DFT results

When neutral aluminum on the platinum site (4-fold site) in Ca₂Pt₃CuAl₄ (#115) (30-atom cell, from the pure elements) is calculated with HSE (remark: doubtful: it includes the strain energy of another functional's geometry), the defect formation enthalpy ΔHf is 2.15 eV.
We ran GGA-PBEsol on FrCdI₃ (#12) and found that its theoretical minimum direct band gap is 2.615 eV.
When RbCrSe2 (P-3m1) is calculated with HSEsol, the theoretical Eg is 1.48 eV.
We ran r²SCAN+rVV10 on the (0001) surface of Sc2Hf2Co3 (R-3m) (14.0 Å film) and found that its DOS within ~0.2 eV of EF is 0.381 states/eV per atom.